{"compound": "tetragonal Rh2AgGa2(100)", "space_group": "No. 127", "system": "film thickness 7.1 Å", "method": "HSE06", "remark": "doubtful: it includes the strain energy of another functional's geometry", "surface energy [J/m^2]": 1.75}